1. α-quartz GeO2(0001) slab, 7.6 Å film: PET-OMat-S (machine-learned potential) surface energy 0.84 J/m²
2. hcp Re(11-20) slab (space group P6_3/mmc), 9.7 Å film: PBEsol (remark: doubtful: it includes the strain energy of another functional's geometry) surface energy 3.47 J/m²
3. rhombohedral ThPb(11-20) slab (space group R-3m), 8.7 Å film: LDA (remark: doubtful: it includes the strain energy of another functional's geometry) surface energy 1.10 J/m²
4. cubic AlN(110) slab (space group F-43m), 4.6 Å film: PBE surface energy 2.31 J/m²
5. orthorhombic CoNiGeSi(010) slab (space group Pmc2_1), 5.8 Å film: PBEsol surface energy 2.29 J/m²
6. Ga-I(010) slab, 15.5 Å film: PBE+rVV10L (remark: doubtful: it includes the strain energy of another functional's geometry) surface energy 1.04 J/m²; vs experiment: Ga (Cmce): mean surface energy = 0.77 J/m² (293 K)
7. trigonal In2AlAs2Sb(11-20) slab (space group P3m1), 8.7 Å film: PBE+D3(BJ) (remark: doubtful: it includes the strain energy of another functional's geometry) surface energy 0.67 J/m²
8. hcp Cd (space group P63/mmc), (10-10) surface, 15.2 Å film: WC (remark: doubtful: it includes the strain energy of another functional's geometry) surface energy 0.52 J/m²; vs experiment: Cd (phase not stated): mean surface energy = 0.67 J/m² (573 K)
9. 2H-AlP(10-10) slab, 16.7 Å film: PBE+D3(BJ) (remark: doubtful: it includes the strain energy of another functional's geometry) surface energy 1.04 J/m²
10. anatase HfO2(001) slab, 5.3 Å film: SevenNet-0 (machine-learned potential) surface energy 1.22 J/m²
11. NiAs-type CrTe(11-20) slab (space group P6_3/mmc), 4.0 Å film: PBE (remark: doubtful: it includes the strain energy of another functional's geometry) surface energy 0.22 J/m²
12. CuPt-ordered InAlP2(11-20) slab, 8.1 Å film: PBE surface energy 0.66 J/m²
13. Ni2B (space group I4/mcm), (101) surface, 8.1 Å film: PBEsol (remark: doubtful: it includes the strain energy of another functional's geometry) surface energy 2.69 J/m²
14. trigonal TaWC(11-20) slab (space group P3m1), 4.6 Å film: r2SCAN surface energy 3.56 J/m²
15. L21 Co2ZnGe(110) slab, 4.0 Å film: PBE (remark: doubtful: it includes the strain energy of another functional's geometry) surface energy 1.33 J/m²
16. MnP-type PtSi(100) slab, 11.2 Å film: PBEsol surface energy 1.74 J/m²
17. orthorhombic InS(010) slab, 16.0 Å film: PBEsol surface energy 0.77 J/m²
18. orthorhombic TiSi(010) slab (space group Cmmm), 16.5 Å film: PBE (remark: doubtful: it includes the strain energy of another functional's geometry) surface energy 1.11 J/m²
19. hexagonal TaNbC2(11-20) slab (space group P-6m2), 9.1 Å film: PET-OMat-S (machine-learned potential) surface energy 2.26 J/m²
20. hexagonal InGa3C3(11-20) slab (space group P-6m2), 6.9 Å film: PBEsol surface energy 1.49 J/m²
21. monoclinic Zr2PtNi(010) slab (space group P2_1/m), 4.2 Å film: MACE-MPA-0 (machine-learned potential) surface energy 1.68 J/m²
22. hexagonal HfZrN2(11-20) slab (space group P-6m2), 9.4 Å film: PBEsol surface energy 2.83 J/m²
23. tetragonal Ta2Si(101) slab (space group I4/mcm), 5.9 Å film: PBE surface energy 2.58 J/m²
24. hexagonal Mn2SbBi(11-20) slab (space group P-6m2), 6.3 Å film: SevenNet-l3i5 (machine-learned potential) surface energy 0.84 J/m²